Calculated properties

Within r2SCAN meta-GGA, O$_4$PbRa$_2$ (I4/mmm, No. 139) is found to have an energy to give off O2 of 3.87 eV per molecule and a mass that the first step gives off as O2 of 2.2 %.

AgMg$_5$ (P$\bar{6}$2m, No. 189) (spin-unpolarized) was studied in r2SCAN meta-GGA, where its volume equals 21 Å³ per atom.

Within r2SCAN meta-GGA, H$_4$NaPt$_3$ (Pm$\bar{3}$n, No. 223) is found to have a net moment of 0.0 μB per atom.

Pr4Mn3GeO12 (P-1) was studied in r2SCAN+U (remark: 4f moments left out), where its largest atomic moment equals 4.02 μB, its magnetisation equals 0.62 T and its lead of parallel spins over the best other order equals 22 meV per magnetic atom.

BiLaO$_2$Te (I4mm, No. 107) was studied in r2SCAN+D4, where its net moment equals 0.0 μB per atom.

Within r2SCAN meta-GGA, Re$_5$Tc$_3$Zr$_4$ (P$\bar{6}$m2, No. 187) is found to have a net moment of 0.0 μB per atom.

Rb2KHoF6 (P21/c) was studied in r2SCAN+rVV10, where its density equals 4.24 g/cm³ and its energy above competing phases equals 4 meV/atom.

CsBi (P21/c) was studied in DFT (PBE), where its volume equals 53 Å³ per atom.

CaIn2As2 (P63/mmc) was studied in r2SCAN+rVV10, where its theoretical band gap equals 0.4 eV.

Within DFT (PBE), AgBrCr$_2$Se$_3$ (R$\bar{3}$m, No. 166) is found to have an energy of formation of -0.4 eV per atom.

Ca(BrO3)2 (Fdd2) was studied in r2SCAN meta-GGA, where its volume equals 15 Å³ per atom.

Within DFT (PBE), Au$_2$Si$_2$Th (I4/mmm, No. 139) is found to have a theoretical band gap of 0.0 eV.